Calculated properties

DFT-r2SCAN run on TaCu3Zn2 in P4/mmm finished: plasma frequency = 6.62 eV, rms Fermi velocity = 7.79 ×10⁵ m/s, resistivity times mean free path = 9.02 ×10⁻¹⁶ Ω m², lowest plasma frequency = 4.78 eV, highest plasma frequency = 7.36 eV, resistivity times mean free path along best axis = 7.20 ×10⁻¹⁶ Ω m²
DFT-r2SCAN run on Sr3ZnAl4 in Pmmn finished: plasma frequency = 2.34 eV, rms Fermi velocity = 5.14 ×10⁵ m/s, resistivity times mean free path = 51.1 ×10⁻¹⁶ Ω m², lowest plasma frequency = 1.28 eV, highest plasma frequency = 3.15 eV, resistivity times mean free path along best axis = 37.3 ×10⁻¹⁶ Ω m²